Relaxed structures from a DFT study of these cases:
- solid BiRh(O2CCF3)4; molecular crystal
- gaseous BiRh(O2CCF3)4

They can include metastable forms, forms that only their symmetry keeps from distorting, and reference structures, such as a clean host or a free molecule. Many lattices were held, and may come from another functional.

The crystal (BiRh(O2CCF3)4), relaxed in rev-vdW-DF2 with the lattice free:
{"group": "Pna2_1", "cell": {"a": 9.88, "b": 12.345, "c": 12.965}, "sites": [["Bi", "4a", 0.153, 0.618, 0.736], ["C", "4a", 0.0494, 0.236, 0.4974], ["C", "4a", 0.1071, 0.8053, 0.2902], ["C", "4a", 0.1126, 0.1928, 0.3955], ["C", "4a", 0.1517, 0.9209, 0.2572], ["C", "4a", 0.2225, 0.5107, 0.3986], ["C", "4a", 0.2274, 0.4528, 0.0726], ["C", "4a", 0.2352, 0.338, 0.1206], ["C", "4a", 0.2379, 0.5523, 0.511], ["F", "4a", 0.0096, 0.666, 0.982], ["F", "4a", 0.0248, 0.2143, 0.7737], ["F", "4a", 0.048, 0.8336, 0.0316], ["F", "4a", 0.0969, 0.5327, 0.3615], ["F", "4a", 0.1323, 0.7917, 0.3934], ["F", "4a", 0.1435, 0.2468, 0.5716], ["F", "4a", 0.1478, 0.9935, 0.5547], ["F", "4a", 0.1589, 0.4499, 0.9823], ["F", "4a", 0.1612, 0.5207, 0.1381], ["F", "4a", 0.1803, 0.7306, 0.238], ["F", "4a", 0.1853, 0.0539, 0.8349], ["F", "4a", 0.2391, 0.4004, 0.3958], ["O", "4a", 0.0332, 0.1962, 0.3176], ["O", "4a", 0.0591, 0.9842, 0.226], ["O", "4a", 0.1197, 0.2927, 0.1291], ["O", "4a", 0.1328, 0.5484, 0.5658], ["O", "4a", 0.1438, 0.084, 0.035], ["O", "4a", 0.1511, 0.8008, 0.6466], ["O", "4a", 0.2229, 0.439, 0.7659], ["O", "4a", 0.2322, 0.1595, 0.3988], ["Rh", "4a", 0.0977, 0.138, 0.1787]]}

A free molecule (1 Bi, 8 C, 12 F, 8 O and 1 Rh atoms), relaxed in rev-vdW-DF2:
30
pbc="F F F"
F -2.102 -3.68 2.566
F -0.87 -2.641 4.067
F -2.798 -1.793 3.447
F 3.609 2.293 2.603
F 2.482 1.13 4.095
F 1.681 3.032 3.342
F 1.315 3.893 -2.539
F 2.822 2.542 -3.382
F 0.75 2.459 -4.11
F -3.108 -0.734 -3.594
F -2.1 -2.673 -3.766
F -3.575 -2.348 -2.171
O -1.442 -0.572 1.564
O 0.497 1.515 1.556
O 0.135 1.85 -1.253
O -1.811 -0.24 -1.249
O 0.049 -2.292 1.41
O 2.325 0.159 1.389
O 1.874 0.529 -1.914
O -0.398 -1.919 -1.873
C -0.963 -1.702 1.885
C 1.665 1.125 1.866
C 1.16 1.569 -1.951
C -1.476 -1.265 -1.921
C -1.71 -2.459 3.014
C 2.365 1.924 2.996
C 1.529 2.643 -3.008
C -2.579 -1.764 -2.893
Rh -0.583 0.57 0.135
Bi 1.258 -1.151 -0.312

A free molecule (1 Bi, 8 C, 12 F, 8 O and 1 Rh atoms), relaxed in rev-vdW-DF2:
30
pbc="F F F"
F -2.385 -3.523 2.477
F -0.98 -2.824 4.022
F -2.783 -1.659 3.57
F 3.567 2.443 2.461
F 2.659 1.188 4.027
F 1.66 3.031 3.375
F 2.897 2.845 -2.884
F 1.359 2.052 -4.245
F 0.887 3.722 -2.898
F -3.686 -1.08 -2.875
F -2.004 -1.647 -4.167
F -2.805 -3.084 -2.703
O -1.479 -0.536 1.595
O 0.492 1.535 1.563
O 0.129 1.83 -1.248
O -1.832 -0.238 -1.22
O 0.008 -2.263 1.49
O 2.311 0.167 1.407
O 1.857 0.48 -1.883
O -0.428 -1.938 -1.806
C -1.011 -1.665 1.937
C 1.661 1.147 1.869
C 1.15 1.526 -1.939
C -1.499 -1.271 -1.878
C -1.811 -2.42 3.029
C 2.39 1.979 2.955
C 1.576 2.568 -3.005
C -2.531 -1.773 -2.92
Rh -0.6 0.578 0.157
Bi 1.228 -1.168 -0.26
